According to PBE+D3(BJ), a freestanding sheet of WSSe (bilayer, one layer rotated by 180°, S at the hollow site) (remark: doubtful) has an ionization energy of 4.33 eV. At the DFT (LDA) level, a freestanding sheet of SnS2 (double layer, interlayer rotation 180°, S–S eclipsed across the interface) shows an ionization energy of 6.86 eV. At the optB88-vdW level, a freestanding sheet of InS (bilayer, parallel stacking, S over In) shows an ionization energy of 6.41 eV. At the PBE+D3(BJ) level, a sheet of WS2 (two layers, parallel, S over S) shows an ionization energy of 5.50 eV. According to DFT (LDA), a freestanding sheet of PbSe (bilayer, one layer rotated by 180°, Pb at the hollow site) (remark: doubtful) has an ionization energy of 6.14 eV.